Computed values

Sc6As3PS2 [C2/m]
functional: DFT-r2SCAN
interband ε2 (0.5 eV): 3.2
interband ε2 (0.75 eV): 0.96
interband ε2 (1 eV): 1.4
interband ε2 (1.25 eV): 3.5
interband ε2 (1.5 eV): 5.4
interband ε2 (2 eV): 7.5

orthorhombic LaPd [Cmcm]
functional: DFT-r2SCAN
interband ε2 (0.5 eV): 31
interband ε2 (0.75 eV): 22
interband ε2 (1 eV): 16
interband ε2 (1.25 eV): 14
interband ε2 (1.5 eV): 16
interband ε2 (2 eV): 15

cubic LaMg2In [F-43m]
functional: DFT-r2SCAN
interband ε2 (3 eV): 11
interband ε2 (5 eV): 4.7

tetragonal Sc4Ga2O [I4/mmm]
functional: DFT-r2SCAN
interband ε2 (0.5 eV): 16
interband ε2 (0.75 eV): 30
interband ε2 (1 eV): 39
interband ε2 (1.25 eV): 40
interband ε2 (1.5 eV): 25
interband ε2 (2 eV): 15